compound & space group & system & method & remark & net magnetic moment μ [μ_B/atom] \\
\hline
barium vanadium tin fluoride (BaVSn$_{2}$F$_{8}$) & P$\bar{1}$ & (010) surface, film 5.5 angstroms in thickness & r2SCAN meta-GGA & - & 0.25 \\
ZrCo2Al & Fm-3m & (110) surface, 8.5 Å film & GGA-PBEsol & - & 0.00 \\
rubidium sodium manganese fluoride (Rb$_{2}$NaMnF$_{6}$) & - & (100) thin film, ≈12 Å thick, F → Cl substitution at the outermost F sites & HSE06 hybrid DFT & - & 0.40 \\
YFeGe & I4/mmm & (100) surface, 6.0 Å film & HSE06 hybrid DFT & - & 0.71 \\
Mn-Zn compound Mn$_{2}$Zn$_{5}$ & C2/c & - & HSE06 hybrid DFT & not the ground state & 1.15 \\
lithium gadolinium oxide (LiGdO$_{2}$) & Pnma & - & GGA-PBEsol & - & 1.75 \\
MnC₂O₆ & R3̄ & two-dimensional crystal, 1-layer slab & DFT-LDA & - & 0.33 \\
europium cadmium antimonide (EuCd$_{2}$Sb$_{2}$) & P$\bar{3}$m1 & (0001) surface, film 7.4 angstroms in thickness & GGA-PBEsol & - & 1.40 \\